r²SCAN+rVV10 gives the band of the symmetric Si-C stretch of CH3 bonded to Si (mixed with the bend of NH bonded to two Si; one mode per cell) at the reacting site after the step N-H* + SiMe3(NMe2) → N-SiMe3* + HNMe2 on NH2-terminated α-cristobalite SiO2(101) (4.9 NH2/nm²) (1.6 nm² surface cell) (remark: one of several forms of this termination; the product may have lower forms; less sure, as it couples to atoms that were held) a fraction of the band's vibrational character from the assigned motion of 56 %.